DFT results

| formula | symmetry | system | theory | remark | result |
|---|---|---|---|---|---|
| ZrW | Fd-3m | - | r²SCAN | - | mass density 12.41 g cm⁻³; average nearest-neighbour interatomic distance 2.881 angstrom; cell length a 6.653 angstrom; mean distance between the zirconium site and the 8 closest atoms 2.881 angstrom |
| Nb2Pt | I4/mcm | -1.6% biaxial strain in the (001) plane | r²SCAN | - | electronic DOS in a window of about ±0.2 eV centered on the Fermi energy 0.884 states/eV per atom; strain energy 12.93 meV atom⁻¹; mean in-plane stress σ∥ (positive = tensile) -7.330 GPa |
| yttrium scandium indium nitride (Y2ScInN4) | Pmmm | - | GGA-PBEsol | - | cell volume per atom 13.2 Å^3/atom |
| CdNbPt2 intermetallic | P4/mmm | - | GGA-PBEsol | - | cell volume per atom 16.3 Å^3/atom |
| Cd4PbS3Se2 | Imm2 | - | HSE | - | theoretical Eg^dir 2.502 eV |
| Na2RbTeH | P4/mmm | - | r²SCAN | - | effective mass of electrons 0.43 m_0 |
| AlGa2AsSb2 | P3m1 | uniaxially strained by +2.25% along [0001], zero transverse strain | GGA-PBEsol | without LO-TO splitting | highest Γ-point phonon frequency 314 cm-1 |
| AlInPAs | R3m | - | HSE | - | theoretical band-gap energy 2.04 eV |